compound; symmetry; method; remark; result
RuGa15Si8Te8; C2, monoclinic; r²SCAN+rVV10; the magnetic order is undecided; "maximum on-site magnetic moment 0.48 Bohr magnetons; μ0M 0.01 T; magnitude of the spin polarisation P at the Fermi energy 90 %; magnetic energy difference ΔE = E_other − EFM (lowest-energy other order) 3 meV per magnetic atom"
PuTl7; Fm-3m; r2SCAN; the magnetic order is undecided; "maximum on-site magnetic moment 5.48 Bohr magnetons; μ0M 0.29 T; magnitude of the spin polarisation P at the Fermi energy 38 %; magnetic energy difference ΔE = E_other − EFM (lowest-energy other order) 1 meV per magnetic atom"
NiRh2S4; Fd-3m, cubic; r2SCAN; the magnetic order is undecided; "maximum on-site magnetic moment 0.62 Bohr magnetons; μ0M 0.00 T; magnitude of the spin polarisation P at the Fermi energy 0.00 %; magnetic energy difference ΔE = E_other − EFM (lowest-energy other order) -7 meV per magnetic atom"
Ca7ScF16; Fm-3m, cubic; r2SCAN; the magnetic order is undecided; "maximum on-site magnetic moment 0.65 Bohr magnetons; μ0M 0.04 T; magnetic energy difference ΔE = E_other − EFM (lowest-energy other order) 0.0 meV per magnetic atom"